Computed values

Crystal  Symmetry  System  Functional  Remark  Result
Rh3Cu6In2Sn  C2/m  -  MACE-MPA-0 (machine-learned potential)  -  ΔEf -0.2 eV/atom
MnFeB₂  Amm2  biaxially strained by +1.5% in the (001) plane  MACE-MPA-0 (machine-learned potential)  without LO-TO splitting  highest optical phonon frequency at Γ 690 cm^-1